DFT results

Crystal & Symmetry & Method & Result \\
\hline
Ca$_{5}$Al$_{2}$Sb$_{6}$ (calcium aluminum antimonide) & Pbam, orthorhombic & r2SCAN+rVV10 shifted to the HSE06 gap & static refractive index n(0) 3.41; optical dielectric constant 11.6; real part of the complex refractive index at 589 nm 3.96; optical anisotropy Δn in the long-wavelength limit 0.369; birefringence (λ = 589 nm) 0.050; threshold energy for direct absorption of 1 per micrometer 1.07 eV \\
C6H16GaNO & P21 & r2SCAN+rVV10 shifted to the HSE06 gap & static refractive index n(0) 1.58; optical dielectric constant 2.49; real part of the complex refractive index at 589 nm 1.59; optical anisotropy Δn in the long-wavelength limit 0.039; birefringence (λ = 589 nm) 0.042; Abbe value 60 \\
HfSn(PO$_{4}$)$_{2}$ & C2/m, monoclinic & r2SCAN shifted to the HSE06 gap & static refractive index n(0) 1.83; optical dielectric constant 3.33; real part of the complex refractive index at 589 nm 1.86; optical anisotropy Δn in the long-wavelength limit 0.069; birefringence (λ = 589 nm) 0.073; Abbe value 34 \\
Rb$_{2}$AsH & Cmcm, orthorhombic & r2SCAN+rVV10 shifted to the HSE06 gap & static refractive index n(0) 1.97; optical dielectric constant 3.87; real part of the complex refractive index at 589 nm 2.31; optical anisotropy Δn in the long-wavelength limit 0.181; birefringence (λ = 589 nm) 0.524; threshold energy for direct absorption of 1 per micrometer 1.96 eV \\
Fr2CuScCl6 & Fm-3m & r2SCAN+rVV10 shifted to the HSE06 gap & static refractive index n(0) 1.87; optical dielectric constant 3.51; real part of the complex refractive index at 589 nm 1.92; Abbe value 26; threshold energy for direct absorption of 1 per micrometer 3.83 eV; theoretical absorption threshold measured from the band-gap energy 0.06 eV \\
BiSc$_{3}$S$_{6}$ (bismuth scandium sulfide) & P2$_{1}$/m, monoclinic & r2SCAN shifted to the HSE06 gap & static refractive index n(0) 2.93; optical dielectric constant 8.60; real part of the complex refractive index at 589 nm 3.25; optical anisotropy Δn in the long-wavelength limit 0.063; birefringence (λ = 589 nm) 0.098; threshold energy for direct absorption of 1 per micrometer 2.84 eV \\
GeSbSe & C2/m & r2SCAN+rVV10 shifted to the HSE06 gap & static refractive index n(0) 3.59; optical dielectric constant 12.9; real part of the complex refractive index at 589 nm 4.07; optical anisotropy Δn in the long-wavelength limit 0.490; birefringence (λ = 589 nm) 0.658; threshold energy for direct absorption of 1 per micrometer 1.16 eV \\
Sc$_{2}$Te$_{3}$ (scandium telluride) & R$\bar{3}$m, rhombohedral & r2SCAN shifted to the HSE06 gap + spin-orbit coupling & static refractive index n(0) 3.18; optical dielectric constant 10.1; real part of the complex refractive index at 589 nm 4.16; optical anisotropy Δn in the long-wavelength limit 0.280; birefringence (λ = 589 nm) 0.368; threshold energy for direct absorption of 1 per micrometer 1.61 eV \\
Rb$_{3}$Cu$_{3}$As$_{2}$ (rubidium copper arsenide) & R$\bar{3}$m, rhombohedral & r2SCAN+rVV10 shifted to the HSE06 gap & static refractive index n(0) 2.58; optical dielectric constant 6.68; real part of the complex refractive index at 589 nm 3.14; optical anisotropy Δn in the long-wavelength limit 0.139; birefringence (λ = 589 nm) 0.460; threshold energy for direct absorption of 1 per micrometer 2.21 eV \\
Ti2Pt2SnSi & Pm & r2SCAN shifted to the HSE06 gap & static refractive index n(0) 3.99; optical dielectric constant 16.0; real part of the complex refractive index at 589 nm 5.46; optical anisotropy Δn in the long-wavelength limit 0.020; birefringence (λ = 589 nm) 0.152; threshold energy for direct absorption of 1 per micrometer 1.91 eV \\
Ba$_{2}$VCl$_{6}$ (barium vanadium chloride) & P2$_{1}$/c, monoclinic & r2SCAN+U+rVV10 shifted to the HSE06 gap & static refractive index n(0) 1.78; optical dielectric constant 3.18; real part of the complex refractive index at 589 nm 1.81; optical anisotropy Δn in the long-wavelength limit 0.022; birefringence (λ = 589 nm) 0.023; Abbe value 44 \\
Mn$_{2}$FeAlO$_{6}$ (manganese iron aluminum oxide) & P1, triclinic & r2SCAN+U shifted to the HSE06 gap & static refractive index n(0) 2.36; optical dielectric constant 5.58; real part of the complex refractive index at 589 nm 2.69; optical anisotropy Δn in the long-wavelength limit 0.217; birefringence (λ = 589 nm) 0.499; threshold energy for direct absorption of 1 per micrometer 1.81 eV \\
AgGaO(SeO$_{4}$) & C2/c, monoclinic & r2SCAN shifted to the HSE06 gap & static refractive index n(0) 1.92; optical dielectric constant 3.70; real part of the complex refractive index at 589 nm 1.97; optical anisotropy Δn in the long-wavelength limit 0.027; birefringence (λ = 589 nm) 0.026; threshold energy for direct absorption of 1 per micrometer 3.28 eV \\
NiRhNbO6 & P42nm & r2SCAN+U shifted to the HSE06 gap & static refractive index n(0) 3.58; optical dielectric constant 12.8; real part of the complex refractive index at 589 nm 2.67; optical anisotropy Δn in the long-wavelength limit 0.303; birefringence (λ = 589 nm) 0.546; threshold energy for direct absorption of 1 per micrometer 1.15 eV \\
PdBr4Cl & P-1 & r2SCAN+rVV10 shifted to the HSE06 gap & static refractive index n(0) 2.53; optical dielectric constant 6.42; real part of the complex refractive index at 589 nm 3.40; optical anisotropy Δn in the long-wavelength limit 0.484; birefringence (λ = 589 nm) 1.376; threshold energy for direct absorption of 1 per micrometer 1.54 eV \\
CuInUSe$_{3}$ (copper indium uranium selenide) & Cmcm, orthorhombic & r2SCAN+rVV10 shifted to the HSE06 gap & static refractive index n(0) 2.98; optical dielectric constant 8.86; real part of the complex refractive index at 589 nm 3.07; optical anisotropy Δn in the long-wavelength limit 0.202; birefringence (λ = 589 nm) 0.513; threshold energy for direct absorption of 1 per micrometer 1.72 eV \\
Rb$_{2}$CaCd$_{2}$S$_{4}$ (rubidium calcium cadmium sulfide) & C2/m, monoclinic & r2SCAN+rVV10 shifted to the HSE06 gap & static refractive index n(0) 2.09; optical dielectric constant 4.38; real part of the complex refractive index at 589 nm 2.19; optical anisotropy Δn in the long-wavelength limit 0.063; birefringence (λ = 589 nm) 0.073; Abbe value 15 \\
Sr4TiN4 & P-1 & r2SCAN shifted to the HSE06 gap & static refractive index n(0) 2.38; optical dielectric constant 5.69; real part of the complex refractive index at 589 nm 2.62; optical anisotropy Δn in the long-wavelength limit 0.073; birefringence (λ = 589 nm) 0.151; threshold energy for direct absorption of 1 per micrometer 2.34 eV \\
LaHfO$_{2}$N & I2$_{1}$2$_{1}$2$_{1}$, orthorhombic & r2SCAN shifted to the HSE06 gap & static refractive index n(0) 2.32; optical dielectric constant 5.39; real part of the complex refractive index at 589 nm 2.40; optical anisotropy Δn in the long-wavelength limit 0.127; birefringence (λ = 589 nm) 0.151; Abbe value 24 \\
Ag$_{3}$BiS$_{3}$ (silver bismuth sulfide) & R3c, rhombohedral & r2SCAN shifted to the HSE06 gap + spin-orbit coupling & static refractive index n(0) 2.91; optical dielectric constant 8.49; real part of the complex refractive index at 589 nm 3.50; optical anisotropy Δn in the long-wavelength limit 0.123; birefringence (λ = 589 nm) 0.284; threshold energy for direct absorption of 1 per micrometer 1.99 eV \\
KCrF$_{6}$ (potassium chromium fluoride) & R$\bar{3}$, rhombohedral & r2SCAN+U shifted to the HSE06 gap & static refractive index n(0) 1.69; optical dielectric constant 2.87; real part of the complex refractive index at 589 nm 1.75; optical anisotropy Δn in the long-wavelength limit 0.008; birefringence (λ = 589 nm) 0.011; Abbe value 16 \\
BiB$_{3}$S$_{6}$ & P1, triclinic & r2SCAN shifted to the HSE06 gap + spin-orbit coupling & static refractive index n(0) 2.92; optical dielectric constant 8.50; real part of the complex refractive index at 589 nm 3.49; optical anisotropy Δn in the long-wavelength limit 0.230; birefringence (λ = 589 nm) 0.592; threshold energy for direct absorption of 1 per micrometer 1.70 eV \\
K$_{3}$Sc(PO$_{4}$)$_{2}$ & P$\bar{3}$, trigonal & r2SCAN shifted to the HSE06 gap & static refractive index n(0) 1.63; optical dielectric constant 2.65; real part of the complex refractive index at 589 nm 1.64; optical anisotropy Δn in the long-wavelength limit 0.014; birefringence (λ = 589 nm) 0.015; Abbe value 61 \\
KAlB$_{14}$ (potassium aluminum boride) & Imma, orthorhombic & r2SCAN shifted to the HSE06 gap & static refractive index n(0) 2.86; optical dielectric constant 8.19; real part of the complex refractive index at 589 nm 3.02; optical anisotropy Δn in the long-wavelength limit 0.114; birefringence (λ = 589 nm) 0.159; Abbe value 15 \\